{"compound": "ZnO (zinc oxide)", "system": "defect pair of a silver dopant on a zinc site and hydrogen in an interstitial position, charge +1, spin 1/2, about Cs symmetry, nucleus: Zn with 4 O at 1.94 to 2.01 Å, 3.03 Å from the atom with the most spin, mean of 2 alike", "method": "PBEsol on HSE06 geometries", "remark": "sensitive to the k-mesh; the sign means little, as η is near 1", "quadrupole coupling eQVzz/h of ⁶⁷Zn [MHz]": 9.39}